Simulation summary

Calculations on a Zn atom (bonded to 4 O; 3.70 Å from the defect) at an O vacancy (charge 0; the missing O was bonded to 2 Ga and 2 Zn; nearest metals Ga at 1.6 Å, Ga at 1.7 Å, Zn at 2.6 Å, Zn at 2.8 Å and Zn at 3.3 Å) in a-GaZnO (Ga:Zn = 1:2) with LAK on r2SCAN geometries (remark: such values missed their lab check; a learned potential made the glass; includes a lasting rearrangement of the glass) yield a ⁶⁷Zn quadrupolar coupling constant C_Q of 22.8 MHz.
With DFT (r2SCAN), we obtain for a Ga atom (bonded to 5 O at 1.86 to 2.07 Å) in amorphous Ga-Zn oxide (Ga:Zn = 5:1) (defect-free, quenched sample 2) (remark: such values missed their lab check; a learned potential made the glass) a ⁷¹Ga NMR quadrupolar coupling parameter C_Q of -17.3 MHz and a η (EFG) of 0.83.
Calculations on the reaction EtCpH* → (EtCp)* + H* on Ru(0001) (EtCpH: 1-ethylcyclopentadiene) with r2SCAN+rVV10//rev-vdW-DF2 (remark: not checked against measurements) yield a ΔrE for separately adsorbed species of -0.80 eV.
Calculations on GaN (wurtzite), Ca content 25% and Si content 25% of cation sites (zero stress, one Ga24Ca12Si12N48 SQS supercell, coherent switching path through the planar layered-hexagonal structure) with DFT (LDA) (remark: not checked against measurements) yield a polarization switching barrier of 334.4 meV per formula unit, an energy of the polarization-reversed state with respect to the starting state, for a fixed dopant arrangement of 2.3 meV per formula unit and a c-axis spontaneous polarization, half the polarization change on switching of 123.4 μC/cm2.
Calculations on the band of the C-H stretch of CH bonded to two C and Hf (8 modes per cell) at the reacting site after the step O-H* + Hf(MeCp)2Me(OMe) → O-Hf(MeCp)2(OMe)* + CH4 on α-cristobalite SiO2(101) surface with 4.9 single silanol groups per nm² (cell area 1.6 nm²) with r2SCAN+rVV10 (remark: the product may have lower forms) yield a mean length of the bonds involved in the stretch of 1.081 Å and a Cartesian force constant of the bonded pair projected onto the bond axis of 33.6 eV/Å².
With ωB97M-V/SMD//B3LYP-D4, we obtain for the second intermediate in the aqueous cleavage of the Ge-F bond of Ge(OH)3-F by water (3 further explicit waters, in pure water, associative path; at this point: adduct) a Wiberg index of the scissile Ge–F bond to the leaving group of 0.47, an intrinsic atomic orbital (IAO) charge on the Ge center of 1.77 e and an IAO atomic charge on the departing F atom of -0.66 e.
With HSE06 on r2SCAN geometries, we obtain for an O atom (bonded to 3 In and 1 Zn; 3.89 Å from the defect) at an O vacancy holding one H (charge +1; as H on metal; the missing O was bonded to 4 In; nearest metals In at 2.2 Å, In at 2.3 Å, In at 2.5 Å, In at 2.7 Å and Zn at 2.9 Å) in a-InZnO (In:Zn = 5:1) (remark: such values missed their lab check; a learned potential made the glass) a C_Q (e²qQ/h) of ¹⁷O of 1.98 MHz.
With harmonic transition-state theory on RPBE//rev-vdW-DF2, we obtain for the reaction N2* → 2 N* on Si-terminated tetragonal MoSi2(112) precovered with 16.9 Si per nm² (surface cell area 1.24 nm²) (remark: the layer has a lower arrangement that the search missed; the surface itself rearranges; counts from the reactant's rearranged layer) a log₁₀ of the surface reaction probability per collision from the gas phase at 300 °C of -13.6.
Calculations on SiHF(ads) → SiF(ads) + H(ads) on the Mo(111) surface with RPBE//rev-vdW-DF2 (remark: not checked against measurements) yield a ΔrE for separately adsorbed species of -0.41 eV.
With PBEsol on rescaled r2SCAN geometries, we obtain for the V_Ni–Ar complex in nickel monoaluminide (NiAl) (Pm-3m) (remark: not checked against measurements; the small cell strains the interstitial, raising its energy) a log₁₀(N_vac/N_host) for a trapped Ar fraction of 0.5 at T = 100 °C of -57.1, a log₁₀(N_vac/N_host) for a trapped Ar fraction of 0.5 at T = 400 °C of -31.5 and a log₁₀(N_vac/N_host) for a trapped Ar fraction of 0.5 at T = 800 °C of -19.7.
Calculations on the reactant complex of the gas-phase ligand exchange Ru(C2H5)Cp(CO)2 + AlH(CH3)2 → RuHCp(CO)2 + Al(C2H5)(CH3)2 (singlet state) with ωB97X-D3(BJ) yield a molar entropy at 298 K and 1 bar referenced to the isolated reactants of -190.4 J/(mol K) and a net charge of the first reactant fragment from Hirshfeld population analysis of 0.22 e.
With HSE06 band edges on the r2SCAN+rVV10 line-up, we obtain for a slab of Pca2_1 Hf0.5Zr0.5O2(001) in contact on both sides with the (001) surface of short-circuited tantalum electrodes (single-domain ordered-alloy slab with 8 cation planes, bcc tantalum strained to fit it, atomically abrupt interfaces, polarization measured from the cubic fluorite structure) (remark: this method missed its lab check) an electron injection barrier at the electrode from which the polarization points away of 1.79 eV, an n-type Schottky barrier with polarisation pointing towards the interface of 1.44 eV, a p-type SBH (polarization away from the interface) of 3.96 eV and a hole barrier Φh at the interface with positive bound polarization charge of 4.31 eV.
With DFT (r2SCAN), we obtain for a C dangling bond (backed by three Si, a C adatom over a second-layer C) near the interface of nitrided SiO2 on the polar faces of 4H-SiC (0.5 Å into the amorphous SiO2 from interface 1, the Si face, (0001), of 4H-SiC against nitrided SiO2, total charge 0, reaction: C• + H2 → C-H + H) (remark: one path at one site in one model; only H's modes are counted; the same calculation in HSE06 missed its lab check) a ΔE_ZPE‡ (forward, H) of -0.063 eV, a ΔZPE of the forward barrier for D of -0.045 eV, a zero-point correction to the reverse barrier with hydrogen of -0.057 eV, a zero-point correction to the reverse barrier with deuterium of -0.040 eV, a zero-point energy of the products minus that of the reactants, with hydrogen of -0.006 eV and a change in reaction energy due to zero-point energy, deuterated of -0.004 eV.
Calculations on an O atom (bonded to 2 In, 1 Ga and 1 Zn; 2.64 Å from the defect) at interstitial H (charge -1; as H on metal; nearest metals In at 1.8 Å, In at 1.8 Å, Ga at 2.7 Å, Ga at 3.1 Å and In at 3.2 Å) in amorphous InGaZnO4 with HSE06 on r2SCAN geometries (remark: such values missed their lab check; a learned potential made the glass; usually not the lowest form at this charge; the sign means little, as η is near 1) yield a C_Q (e²qQ/h) of ¹⁷O of -1.42 MHz.
Calculations on the Σ5 (210)[001] symmetric tilt grain boundary in rock-salt ZrN with r2SCAN + Landauer transport (remark: this method missed its lab check on pure metals' clean boundaries; may not be converged) yield a Sharvin-corrected specific resistance of 1.49 fΩ m², an electron reflection coefficient R (mean) of 62.2 % and a ballistic Landauer conductance per unit area of 0.4186 ×10¹⁵ S/m².
With HSE06 ΔSCF on r2SCAN+rVV10 geometries, we obtain for an O atom (bonded to Mo; accepting an H bond from O) of intact adsorbed MoO2Cl2 on OH-terminated amorphous HfO2 (6.7 OH nm⁻²) (surface coverage 0.84 nm⁻²) (remark: not checked against measurements; one small patch, and a learned potential made the glass; less sure, as electrons probably drifted into a level that the hole pulls down) an O 1s BE shift (reference: O attached to Mo in MoO2Cl2 vapor) of -2.64 eV.
Calculations on a H_i-Ge_Al pair in α-alumina (q = -2) with DFT (r2SCAN) (remark: such values missed their lab check, which had only other elements) yield an Al 2p initial-state CLS (binding-energy scale, perfect-crystal reference) of one atom at a distance of 2.5 Å from the defect centre of -0.39 eV, an Al 2p initial-state CLS (binding-energy scale, perfect-crystal reference) of one atom at a distance of 2.9 Å from the defect centre of -0.71 eV, an initial-state Al 2p BE shift vs. the perfect crystal (avg. of 3 atoms, 3.0 Å from defect center) of -0.74 eV and an Al 2p initial-state CLS (binding-energy scale, perfect-crystal reference) of one atom at a distance of 3.7 Å from the defect centre of -1.10 eV.
With ωB97X-D3(BJ), we obtain for gaseous HfF3(NMe2)⁻ (doublet, anion of: (dimethylamido)trifluorohafnium) a zero point energy (ZPE) of 2.351 eV.
Calculations on F atom elimination from AuF2 upon gas-phase electron capture to leave the AuF⁻ anion with PBE0-D3(BJ)//ωB97X-D3(BJ) (remark: not checked against measurements; includes a large, rough spin-orbit shift) yield a minimum energy thermochemically required for the reaction at 0 K of 0.93 eV.
Calculations on hydrogen impurity at the Σ5 (210)[001] symmetric tilt boundary in fcc copper (interstitial segregant, 3.5 atoms/nm² of boundary) with PBEsol + Landauer transport (remark: the same calculation in r2SCAN missed its lab check on pure metals' clean boundaries) yield an increase in resistance-area product over the clean boundary of 0.071 fΩ m², a Sharvin-corrected specific resistance of 0.211 fΩ m², an electron reflection coefficient R (mean) of 19.6 % and a ballistic Landauer conductance per unit area of 0.9318 ×10¹⁵ S/m².
With hybrid DFT (HSE06), we obtain for a vacancy of Al next to interstitial H in wurtzite AlN (P63mc) (charge 0, spin 1, about Cs symmetry) a combined contribution of all aluminum atoms to the net spin magnetisation of 0.01 electrons, a combined contribution of all hydrogen atoms to the net spin magnetisation of 0.01 electrons and a combined contribution of all nitrogen atoms to the net spin magnetisation of 1.98 electrons.
With rev-vdW-DF2//r2SCAN+rVV10, we obtain for the etch step (*Si)SiHCl2 + HCl(g) → *SiH + SiHCl3(g) (HCl breaking the last Si-Si back bond) on H-covered Si(111) with one adatom bound to each topmost Si (1.15 nm² surface cell) (remark: not checked against measurements) a reactant adsorption energy (negative if bound) of -0.21 eV, an overall reaction energy (isolated reactants to isolated products) of -0.49 eV, a ΔE (separated reactants → adsorbed products) of -0.75 eV and a desorption energy E_des of the volatile product of 0.27 eV.
Calculations on the reactant complex of the gas-phase insertion SiH3N(CH3)2 + SiF2 → CH3N(CH3)SiH2SiHF2 (singlet) with ωB97X-D3(BJ) yield a molar entropy at 298 K and 1 bar referenced to the isolated reactants of -178.3 J/(mol K), a N–Si distance for the extra bond between the two reactants of 2.07 Å, a Mayer bond order of the additional N–Si bond between the two reactants of 0.51 and a net charge of the first reactant fragment from Hirshfeld population analysis of 0.28 e.
With optB88-vdW//r2SCAN+rVV10, we obtain for tetrakis(dimethylamido)hafnium adsorbed on a full inhibitor layer of HCOOH (bound by HCOOH + NH2* → CHO2* + NH3; 4.3 per nm²) on a-Si3N4 with an areal density of 4.3 per nm² for NH2 and 4.3 per nm² for NH (1.16 nm² supercell) (remark: not checked against measurements; one patch of a glass that a learned potential made; the slab has a lower form) an E_ads of the molecule (negative = bound) of -1.23 eV.